Computed values

When ThRbTe2Cl (space group P2_1/m, #11) is calculated with r2SCAN+rVV10, the Th quadrupolar coupling constant C_Q (absolute value) is 634 MHz, the frequency of the uppermost Th NQR line is 168 MHz, the Cl-site V_zz is 3.09 ×10²¹ V/m², the EFG asymmetry (Cl) is 0.14, the Cl quadrupolar coupling constant C_Q (absolute value) is 6.10 MHz and the frequency of the uppermost Cl NQR line is 3.06 MHz.

We ran r2SCAN+U on Li2FeAsO7C (space group P2_1/m, #11) and found that its nearest-neighbour bond length d(C–O) is 1.26 Å, its nearest-neighbour bond length d(As–O) is 1.67 Å, its nearest-neighbour bond length d(Fe–O) is 1.95 Å and its nearest-neighbour bond length d(Li–O) is 2.01 Å.

We ran DFT (r2SCAN) on Zn8Au3Ba3 (space group Immm, #71) and found that its L* (CIELAB colour) is 77, its redness (a*) is 4, its b* is 3 and its metric chroma C*_ab is 5.

We ran r2SCAN shifted to the HSE06 gap on AlTa3P6O24 (space group R3, #146) and found that its direct optical absorption onset E_onset at 1 μm⁻¹ is 5.44 eV, its calculated blueshift of the absorption onset from the bandgap is 0.09 eV, its direct optical absorption onset E_onset at 10 μm⁻¹ is 5.54 eV, its α at 589 nm (direct transitions only) is 0.00 per μm and its η_max of an ideal 0.5 μm thick solar cell (direct transitions only) is 0.0 %.

We ran r2SCAN+U on WCrO4 (space group Pc, #7) and found that its Curie temperature is 86 K, its mean-field ordering temperature is 172 K, its Weiss constant θ is 97 K, its magnon bandwidth W is 134 meV, its spin stiffness D is 30 meV Å² and its exchange stiffness A is 0.75 pJ/m.

We ran DFT (r2SCAN) on BiPd8 (space group I4/mmm, #139) and found that its Pd 4d orbital occupancy per atom is 9.3, its Pd 4d-band center vs. E_F (occupied states) is -2.43 eV, its Bi 6s orbital occupancy per atom is 1.7, its Bi 6s-band center vs. E_F (occupied states) is -11.43 eV, its Bi 6p orbital occupancy per atom is 2.9 and its Bi 6p-band center vs. E_F (occupied states) is -4.55 eV.

When FeNi2 (space group Immm) is calculated with DFT (r2SCAN), the Fe-site V_zz is 1.53 ×10²¹ V/m², the EFG asymmetry (Fe) is 0.08, the Ni-site V_zz is -2.65 ×10²¹ V/m², the EFG asymmetry (Ni) is 0.56, the Ni quadrupolar coupling constant C_Q (absolute value) is 10.4 MHz and the frequency of the uppermost Ni NQR line is 5.45 MHz.

When Cs2KRuF6 (space group Fm-3m) is calculated with hybrid DFT (HSE06), the calculated minimum vertical gap between the valence and conduction bands is 2.66 eV.